With r2SCAN+rVV10, we obtain for the reaction Si-Si + NH3 → Si-NH2 + H-Si of one molecule with one Si-Si bond in hydrogenated amorphous silicon, with 10% H (modelled as H12Si108) (at one 2.37 Å bond picked as typical, with the attacked Si bonded to 4 Si, and the leaving Si to 4 Si at angles of 90°, 96° and 116° to the bond) (remark: not checked against measurements; a learned potential made the glass; other bonds change too; some cells of the glass have a lower form) an energy of the molecular precursor state relative to the gas-phase molecule plus the empty glass of 1.95 eV.
With PBEsol ΔSCF on r2SCAN+rVV10 geometries, we obtain for a C atom (bonded to 3 H and C; one of 8 alike) of gaseous tetraisopropoxohafnium (Hf(OiPr)4) (isolated molecular species) (remark: its lab check passed, but lacked some of these elements) a C 1s core ionization energy (vacuum-level reference, calibrated using one measured peak) of 290.19 eV and a C 1s XPS peak shift in binding energy, referenced to C with 4 bonded H neighbours in CH4 vapour of -0.65 eV.